Simulation summary

| crystal | symmetry | theory | result |
|---|---|---|---|
| RaP$_{2}$O$_{6}$ | P-31m, #162 | DFT-PBEsol | mean atomic volume 12.1 A^3/atom |
| Sr$_{2}$AgLiTe$_{2}$F$_{2}$ | P-4m2, #115 | PET-MAD-S 1.6 (machine-learned potential) | single-crystal elastic constant C44 26.79 GPa; ν$_{VRH}$ 0.287; longitudinal sound velocity v$_{l}$ (polycrystalline) 3.849 km s⁻¹; transverse elastic wave velocity in the polycrystal 2.104 km s⁻¹; θ$_{D}$ from the mean sound velocity 247.4 K |